{"formula": "zirconium monophosphide", "sg": "R3m, rhombohedral", "case": "neutral Zr_i defect, 28-atom cell, P-rich", "xc": "hybrid DFT (HSE06)", "remark": "doubtful: it includes the strain energy of another functional's geometry", "energy of formation [eV]": 6.92}
{"formula": "La2IrRh3Ga4", "sg": "P-4m2, tetragonal", "case": "neutral V_Rh defect (site 3 of 3), 30-atom cell, from the pure elements", "xc": "DFT (r2SCAN)", "energy of formation [eV]": 1.86}
{"formula": "HfZr3Sb2P2", "sg": "P3m1", "case": "neutral Hf vacancy, 32-atom cell, from the pure elements", "xc": "optB88-vdW", "remark": "doubtful: it includes the strain energy of another functional's geometry", "energy of formation [eV]": 3.08}
{"formula": "Mg4Rh2AuCu", "sg": "R-3m, rhombohedral", "case": "neutral V_Cu defect, 32-atom cell, from the pure elements", "xc": "PET-OMat-S (machine-learned potential)", "energy of formation [eV]": 0.54}